Si vacancy (V_Si) near the interface of a coherent Si<sub>0.5</sub>Ge<sub>0.5</sub> film on Si(001), 3.4 angstroms inside the silicon from interface 1 by TASK (remark: one site in one model; one charge is only metastable; the same calculation in HSE06 missed its lab check) -> (+2/+1) charge transition level above the VBM of Si<sub>0.5</sub>Ge<sub>0.5</sub> -0.49 eV, (+1/0) charge transition level above the VBM of Si<sub>0.5</sub>Ge<sub>0.5</sub> -0.38 eV
C in Fd-3m, substitutional gold, charge +1, spin 1, about C3v symmetry, nucleus: C with 4 C at 1.54 to 1.57 Å, 2.95 Å from the atom with the most spin, mean of 3 alike by r2SCAN on HSE06 geometries -> spin density integrated over the atom's Voronoi cell 0.018 electrons